Computed values

compound  system  method  remark  binding energy per adsorbed NH₃ relative to the pristine film (negative for favorable binding) [eV]
free-standing (112) slab of tetragonal (P42/nmc) HfO₂ with 8 cation layers  indexed on a 3.6 × 3.6 × 5.2 Å cell, with 1 NH3 taken up on each face per 36 Å² cell  one-shot HSE06 on r2SCAN+rVV10 orbitals and geometries  not checked against measurements; the bare film is only metastable; it may have no barrier to the lower form; only metastable  -1.857